DFT results

With r2SCAN+rVV10//rev-vdW-DF2, we obtain for the reaction Ti(CH3CH(CH3)O)2* → TiO(CH3CH(CH3)O)* + CH3CHCH3* on N/Ti-terminated TiN(100) (remark: the same calculation in rev-vdW-DF2 missed its lab check; the barrier may be too low, as DFT didn't follow the whole path) a transition-state energy relative to the adsorbed reactant of 1.38 eV.

With r2SCAN+rVV10//rev-vdW-DF2, we obtain for SiH<sub>3</sub>CH<sub>3</sub>(ads) → SiH<sub>2</sub>CH<sub>3</sub>(ads) + H(ads) on C54 TiSi<sub>2</sub>(111) (Si termination, C<sub>6</sub>H<sub>6</sub> precoverage 1.7 nm⁻²) (1.82 nm² cell) (remark: the same calculation in rev-vdW-DF2 missed its lab check on clean surfaces' barriers; an adsorbed state may be short-lived) a transition-state energy relative to the adsorbed reactant of 0.06 eV.

With rev-vdW-DF2, we obtain for N<sub>2</sub>(a) → 2 N(a) over Ir(100) (remark: this method missed its lab check) a transition-state energy relative to the adsorbed reactant of 1.15 eV and an E<sub>TS</sub> − E(gas-phase reactant) of 0.45 eV.

With RPBE//rev-vdW-DF2, we obtain for the reaction AlH3(N(CH3)3)* → AlH3* + N(CH3)3* on Mo(110) precovered with 2.3 acac per nm² (1.75 nm² cell, acac: acetylacetonate) (remark: it may split as it lands; the layer has a lower arrangement that the search missed; only an estimate, as no saddle converged) a transition-state energy relative to the adsorbed reactant of 0.71 eV.

With rev-vdW-DF2, we obtain for the reaction Ru(MeCp)2* → Ru(MeCp)* + (MeCp)* on Ru(0001) precovered with 7.5 CO per nm² (1.59 nm² cell) (remark: this method missed its lab check on clean surfaces' barriers) a transition-state energy relative to the adsorbed reactant of 1.46 eV.

Calculations on the reaction SiH3Cl* → SiH3* + Cl* on Si-terminated CoSi2(111) precovered with 2.7 Me-amd per nm² (1.49 nm² cell, Me-amd: N,N'-dimethylacetamidinate) with rev-vdW-DF2 (remark: this method missed its lab check on clean surfaces' barriers; the layer has a lower arrangement that the search missed; the saddle is mainly another motion than the bond's breaking) yield a transition-state energy relative to the adsorbed reactant of 0.79 eV.

Calculations on the reaction AlH(CH3)2Cl* → AlH(CH3)2* + Cl* on Al/Cu-terminated θ-CuAl2(101) with r2SCAN+rVV10//rev-vdW-DF2 (remark: the same calculation in rev-vdW-DF2 missed its lab check; a bond is so stretched that an adsorbate may be little more than its pieces) yield a transition-state energy relative to the adsorbed reactant of 0.45 eV.

Calculations on the reaction Si2Cl6* → SiCl2SiCl3* + Cl* on Si-terminated PtSi(011) (axes b < a < c) precovered with 3.8 CH2CHCH2 per nm² (1.58 nm² cell) with RPBE//rev-vdW-DF2 (remark: the barrier may be too high, as the path starts above the reactants' lowest state; the barrier may be too low, as DFT didn't follow the whole path; the reactant is unbound in this method, so this means little) yield a transition-state energy relative to the adsorbed reactant of 1.15 eV.

Calculations on the reaction Al(EtCp)(CH3)* → Al(EtCp)* + CH3* on Al/Ru-terminated RuAl(110) with RPBE//rev-vdW-DF2 (remark: an adsorbate's ring lies on the surface, and has nearly left its metal) yield a transition-state energy relative to the adsorbed reactant of 0.75 eV.

With RPBE//rev-vdW-DF2, we obtain for adsorbed Al(CH<sub>3</sub>)<sub>2</sub>Cl splitting into adsorbed Al(CH<sub>3</sub>)Cl and CH<sub>3</sub> on the η2-CuAl(001) slab (Al/Cu-terminated, axes b < c < a) a transition-state energy relative to the adsorbed reactant of 0.59 eV and an E<sub>TS</sub> − E(gas-phase reactant) of -0.18 eV.

Calculations on isomerization of the cyclic adsorbate cyclo[CCCHCHCH]* to ring-opened CCHCHCHC* on Rh(100) with rev-vdW-DF2 (remark: this method missed its lab check) yield a transition-state energy relative to the adsorbed reactant of 0.91 eV.

With rev-vdW-DF2, we obtain for Si<sub>3</sub>H<sub>8</sub>* → SiH<sub>3</sub>SiHSiH<sub>3</sub>* + H* on Si-terminated IrSi(011) (b < a < c) with 5.1 F nm⁻² preadsorbed (1.57 nm² cell) (remark: this method missed its lab check on clean surfaces' barriers; an adsorbed state may be short-lived; it may split as it lands; the saddle is mainly another motion than the bond's breaking) a transition-state energy relative to the adsorbed reactant of 0.04 eV.